Computed values

## rutile MgF2 (space group P42/mnm), Au on Mg's site
DD-RSH-CAM results
remark: this method missed its lab check on levels
free-to-bound emission linewidth at 300 K (electron capture in charge state +1): 1.01 eV

## Al3GaP4 (space group P-43m, no. 215), Nb replacing Ga, ordered alloy
DD-RSH-CAM results
free-to-bound emission linewidth at 300 K (electron capture in charge state +1): 0.24 eV

## MgZnSe2 (space group P-4m2), Pb on Mg's site, an ordered alloy
HSE results
free-to-bound emission linewidth at 300 K (electron capture in charge state +1): 0.33 eV

## InAl3P4 (space group P-43m), vanadium (V, which isn't a vacancy) on Al's site, an ordered alloy
DD-RSH-CAM results
remark: this method missed its lab check on levels
full width at half maximum of the emission band at 300 K for hole capture at charge -1: 0.28 eV

## BN (space group F-43m), Mn on B's site
HSE results
remark: this method missed its lab check on levels
free-to-bound emission linewidth at 300 K (electron capture in charge state 0): 0.67 eV

## normal spinel magnesium aluminum oxide, interstitial Ta
DD-RSH-CAM results
remark: a lower state may be missing; this method missed its lab check on levels
full width at half maximum of the emission band at 300 K for hole capture at charge +3: 0.89 eV

## AlGa3P4 (space group P-43m, no. 215), Pt replacing Ga, ordered alloy
HSE results
free-to-bound emission linewidth at 300 K (electron capture in charge state 0): 0.26 eV

## hafnon (hafnium orthosilicate), Cu replacing Hf
HSE results
remark: this method missed its lab check on levels
full width at half maximum of the emission band at 300 K for hole capture at charge -3: 0.68 eV